Simulation summary

Formula	Space group	System	experimental value	Theory	Result
Sc2CoAl8	P4/mmm	-	-	MACE-MPA-0 (machine-learned potential)	elastic constant C44 78.23 GPa; Poisson's ratio (Hill average) 0.230; longitudinal speed of sound in a polycrystal 7.660 km/s; transverse speed of sound in a polycrystal 4.536 km/s; elastic Debye temperature 587.1 K
CsRbBi2S4	C2	+2.4% shear strain between [100] and [010]	-	PBEsol	calculated band gap 1.74 eV
RbSc2F7	Cmmm	-	-	PET-MAD-S 1.6 (machine-learned potential)	energy of formation -4.09 eV/atom
WSTe	Cm	-	-	optPBE-vdW	volume 22.8 Å³/atom
NaICl6	R-3	-	-	PBEsol	mean electron mass 2.86 m_e
In3As2	R-3m	-	-	PBEsol	density of states within about 0.2 eV of the Fermi level 0.351 states/eV per atom
Hf6NiGe2	P-62m	-	-	HSE06	volume 19.1 Å³/atom
TiAgZnAl	F-43m	-	-	PBEsol	phonon-limited resistivity at 300 K 48.9 μΩ cm
YScIrNi	F-43m	-	-	r2SCAN	electron-phonon coupling constant λ 0.211; electrons' mean free path at 300 K 13.25 nm
RuGe2	C2/m	at 15 GPa	-	PBEsol	volume 14.2 Å³/atom
VPd2Cu	P4/mmm	-	-	LAK	calculated band gap 0.00 eV
KIrS2	R3m	+3% uniaxial strain along [0001]	-	PBEsol+SOC	volume 20.1 Å³/atom
caesium chloride (CsCl)	P6_3/mmc	-	CsCl (cubic, Pm-3m): refractive index = 1.6418 (at 589 nm, 298 K); CsCl (phase not stated): electronic permittivity = 2.6 (from n squared)	r2SCAN	mean electronic relative permittivity 2.334; long-wavelength refractive index (mean over directions) 1.528; birefringence (extraordinary less ordinary index) 0.024
K2Cd2OSe2	C2/m	-1.5% biaxial strain in the (010) plane	-	HSE06	calculated smallest direct gap 2.404 eV; energy relative to the unstrained cell 2.023 meV/atom; mean in-plane stress, positive in tension -0.851 GPa
K2GaScO4	P2/m	-	-	r2SCAN	lowest optical phonon at the zone centre (negative if imaginary) 119.9 cm⁻¹
NaScSeTe	R3m	-	-	HSE06	calculated band gap 1.54 eV